Computed values

Formula & Case & Theory & Remark & Average angle between the molecular tails and the surface normal [°] \\
\hline
Ag(111) (clean surface) & ordered monolayer of the alkyne C8H6 (R-C≡CH → RCC* + ½ H2, R = phenyl), molecules packed at 3.97 per nm², 2 to a cell & rev-vdW-DF2 & this kind of calculation missed its lab check; such tilts were far too large & 39.5 \\
hydroxylated (001) surface of monoclinic HfO$_2$, with 7.6 bridging OH per square nanometre & ordered monolayer of the aminosilane C22H49NSi (O-H* + R-SiMe2(NMe2) → O-SiMe2R* + HNMe2, R = octadecyl), molecules packed at 2.53 per nm², 2 to a cell & rev-vdW-DF2 & this kind of calculation missed its lab check; such tilts were far too large & 60.5 \\
bare Au(111) & ordered monolayer of the sulfonic acid C12H26O3S (R-SO3H → RSO3* + ½ H2, R = dodecyl), 3.92 molecules per nm², 2 per cell & rev-vdW-DF2 & this kind of calculation missed its lab check; such tilts were far too large; without the herringbone reconstruction & 46 \\
bare Ru(10-10) & ordered monolayer of the carboxylic acid C5H10O2 (R-COOH → RCOO* + ½ H2, R = butyl), 3.49 molecules per nm², 2 per cell & rev-vdW-DF2 & this kind of calculation missed its lab check; such tilts were far too large & 71.5 \\
pristine RuAl(110) & ordered monolayer of the amine C4H11N (R-NH2 → RNH2*, R = butyl), molecules packed at 3.19 per nm², 2 to a cell & rev-vdW-DF2 & this kind of calculation missed its lab check; r2SCAN+rVV10's magnetism here may be an artefact; such tilts were far too large & 60 \\
pristine Cu$_2$O(111) & ordered monolayer of the carboxylic acid C5H10O2 (R-COOH → RCOO* + H*, R = butyl, H* on a surface anion), molecules packed at 4.84 per nm², 3 to a cell & rev-vdW-DF2 & this kind of calculation missed its lab check; such tilts were far too large; a non-stoichiometric surface may be more stable; not every molecule is bonded to the surface; protons moved, so the layer isn't quite the equation's product; includes a rearrangement of the surface & 44.3 \\
Si(111), with one OH on each top Si atom & ordered monolayer of the aminosilane C22H49NSi (O-H* + R-SiMe2(NMe2) → O-SiMe2R* + HNMe2, R = octadecyl), 2.23 molecules per nm², 2 per cell & rev-vdW-DF2 & this kind of calculation missed its lab check; such tilts were far too large & 66 \\
bare tetragonal SrTiO3(001), SrO-ended & ordered monolayer of the sulfonic acid C12H26O3S (R-SO3H → RSO3* + H*, R = dodecyl, H* on a surface anion), 2.2 molecules per nm², 2 per cell & rev-vdW-DF2 & this kind of calculation missed its lab check; such tilts were far too large & 67.5 \\